Simulation summary

Q: What does DFT (r2SCAN) give for Cs2Cd3S4 [Ibam]?
A: The E_f is -1.06 eV per atom.

Q: What does DFT (r2SCAN) give for tetragonal Sc12AlSe16 [P-4m2]?
A: The total magnetic moment per atom is 0.00 Bohr magnetons per atom.

Task: estimate the DFT (r2SCAN) result for tetragonal ScNbSi [P4/nmm].
Answer: mean atomic volume 18.6 Å3/atom

Q: What does DFT (r2SCAN) give for trigonal CuCr2As2S4 [P3m1]?
A: The largest atomic magnetic moment is 2.75 Bohr magnetons, the saturation magnetic polarisation Js is 0.00 T, the spin polarization ratio at the Fermi energy (absolute value) is 0.00 % and the energy of the lowest non-ferromagnetic order relative to the ferromagnetic state is -6 meV per magnetic atom.

Q: What does DFT-PBEsol give for Pt4Pb [P4/m]?
A: The calculated density is 19.90 g/cc, the signed distance to the hull of all other phases (positive above) is 63 meV per atom and the density of states at the Fermi level is 1.13 per eV per atom.

Task: estimate the r2SCAN+rVV10 result for the monoclinic Ag2In2GeSe6(010) surface [Cc].
Answer: surface formation energy 0.46 J m-2

Task: estimate the DFT (r2SCAN) result for HgCd3In5Ga3S16 [R3m].
Answer: electronic part of the relative permittivity at the r²SCAN level 6.89

Q: What does r2SCAN+U give for rhombohedral CsVF3 [R-3m]?
A: The K0 is 42 GPa.

Q: What does DFT (r2SCAN) give for the cubic Cs16TlAg8Bi7Cl48(111) surface [Fm-3m]?
A: The surface formation energy is 0.19 J m-2.

Task: estimate the DFT (r2SCAN) result for Zr2Co3Al [P63/mmc].
Answer: mean E_vac for a set of vacancies 1.91 eV

Q: What does DFT (r2SCAN) give for TiRu3Al2 [P-3m1] (slab: large)?
A: The adsorption energy E_ads of F at the r2SCAN level is -1.46 eV.

Q: What does DFT (r2SCAN) give for the (01-13) surface of AlTaN2 [P3m1]?
A: The surface formation energy is 2.09 J m-2.

Q: What does r2SCAN+rVV10 give for rhombohedral Mg8Hg7TcSe8S8 [R3m]?
A: The calculated density is 5.25 g/cc, the signed distance to the hull of all other phases (positive above) is 171 meV per atom and the cohesive energy is 3.10 eV per atom.

Task: estimate the r2SCAN+U result for orthorhombic Ba2Fe2O5 [Imma].
Answer: calculated density 5.85 g/cc and signed distance to the hull of all other phases (positive above) 22 meV per atom

Q: What does r2SCAN+rVV10 give for monoclinic CsLiO [P2_1/c]?
A: The calculated density is 4.53 g/cc, the signed distance to the hull of all other phases (positive above) is 21 meV per atom and the cohesive energy is 3.33 eV per atom.

Task: estimate the DFT (r2SCAN) result for Ti8Ir4PtAu3Zn2 [Cmmm].
Answer: K0 176 GPa

Task: estimate the DFT (r2SCAN) result for rhombohedral ordered PdGa0.25Al0.75 [R3].
Answer: mean atomic volume 14.4 Å3/atom

Q: What does hybrid DFT (HSE06) give for SiSeS [P21/c]?
A: The theoretical electronic band gap is 3.56 eV.

Task: estimate the DFT (r2SCAN) result for In16Sn16O55Se [P-43m].
Answer: total magnetic moment per atom 0.00 Bohr magnetons per atom

Q: What does r2SCAN+rVV10 give for orthorhombic KBaAgGeTe4 [I222]?
A: The signed distance to the hull of all other phases (positive above) is 36 meV per atom.

Task: estimate the r2SCAN+rVV10 result for laitakarite (Bi4Se3).
Answer: shear modulus μ 20 GPa and E-modulus 51 GPa

Q: What does DFT (r2SCAN) give for tetragonal CaScIr [P4/nmm]?
A: The mean atomic volume is 23.3 Å3/atom.

Q: What does DFT (r2SCAN) give for monoclinic Rb2La2Ti3O10 [P2_1/c]?
A: The E_f is -3.31 eV per atom.

Q: What does hybrid DFT (HSE06) give for orthorhombic CeAl2N3 [Cmc2_1]?
A: The theoretical electronic band gap is 2.16 eV.